Task: estimate the HSE06 result for the C(on Si³⁺ site)–C(on O site)–C(on Si⁴⁺ site) pathway for carbon migration across the 159° Si–O–Si bridge at site 40 of the SiO$_{2}$/Si(111) interface (model A).
Answer: net energy change on hopping -0.00110 eV and hopping barrier 0.0098 eV

Q: What does PET-MAD (a learned potential) give for oxygen adsorbed on a single atomic layer of palladium over iridium on platinum (111) subjected to +2.5% strain?
A: The adsorption energy E$_{ads}$ of O at 1/4 monolayer is -2.27 eV, the incremental adsorption energy of O from 1/4 to 1/2 ML coverage is -1.69 eV, the differential O adsorption energy from 1/2 to 1 ML is -0.618 eV and the ν(O–surface) at 1/4 ML coverage is 430 1/cm.